{"formula": "P21/c SrNb2O6(101) on P63/mmc MoSe2(0001)", "xc": "r²SCAN+rVV10", "W_sep [J m⁻²]": 0.291, "shortest interatomic distance across the interface [angstrom]": 2.89, "potential step due to the interface dipole [eV]": 0.340}